Calculated properties

Li3RaHg2 intermetallic (P6/mmm, #191); r²SCAN; calculated density: 6.90 g/cc; E_hull (compound itself excluded from the hull): 29 meV/atom; cohesive energy: 1.52 eV atom⁻¹; Fermi-level density of states: 0.41 per eV per atom
niobium ruthenium hydride (NbRuH6) (Fm-3m, #225); GGA-PBE; calculated density: 3.83 g/cc; E_hull (compound itself excluded from the hull): 578 meV/atom; cohesive energy: 2.93 eV atom⁻¹; Fermi-level density of states: 0.81 per eV per atom